DFT results

When the NiAl(110)/O-terminated α-quartz SiO$_2$(0001) coincidence interface with Ru substituted on Ni sites (solute substitution for Ni at a distance of 1.5 Å from the interface plane, one solute per 1.74 nm², 15:8 surface-cell coincidence, 30° rotation, strain on SiO$_2$ 2.9% and 0.8%) is calculated with r2SCAN (remark: not checked against measurements; an idealized interface, with no sites tried inside the SiO2; the partner has distorted), the segregation energy from a substitutional site in bulk NiAl (negative if bound) is -0.35 eV. We ran RPBE on substitutional Mo on the Ni site at the NiAl(110)/Ru(0001) coincidence interface (area per solute 0.93 nm², surface cell ratio 8:15, relative rotation 30°, residual Ru strain -0.2% / -2.2%) (remark: not checked against measurements; an idealized interface, with no sites tried inside the Ru) and found that its segregation energy from a substitutional site in bulk NiAl (negative if bound) (most stable site) is -0.59 eV. When Ru_Al at the Σ5 (210)[001] STGB of CsCl-type NiAl (one segregated atom for every 0.73 nm² of boundary) is calculated with PBEsol (remark: not checked against measurements), the segregation energy from a substitutional site in bulk NiAl (negative if bound) (most stable site) is -1.08 eV. When W-for-Al substitution at the NiAl(110)‖w-AlN(000-1) (N-terminated) coincidence interface (interfacial solute density of one atom per 0.93 nm², 8:11 surface cells in coincidence at 12.4°, AlN side strained by 3.7% and -2.7%) is calculated with r2SCAN (remark: not checked against measurements; an idealized interface, with no sites tried inside the AlN), the segregation energy from a substitutional site in bulk NiAl (negative if bound) (most stable site) is -0.51 eV. When P_Ni at the CSL interface between NiAl(110) and bilayer graphene (a single solute atom per 1.04 nm², 9:20 in-plane cell ratio, misoriented by 30°, graphene strained 0.8%/-1.2%) is calculated with rev-vdW-DF2 (remark: not checked against measurements; an idealized interface, with no sites tried inside the graphene), the segregation energy from a substitutional site in bulk NiAl (negative if bound) (most stable site) is -1.72 eV.